DFT results

A sheet of Fe2Ga2S5 in P63/mmc (1 layer) was studied in rVV10 (remark: not the ground state), where its WF equals 4.49 eV.
The (101) face of Sc<sub>2</sub>Sb in P4/nmm (thickness t = 14.7 Å) was studied in r2SCAN+SOC, where its WF equals 2.76 eV.
The (100) face of InSnBi in I4mm (thickness t = 5.4 Å) was studied in PBEsol, where its WF equals 3.84 eV.
Within LDA, the (110) surface of VNi2Ga in Fm-3m (6.1 Å film) is found to have a WF of 4.58 eV.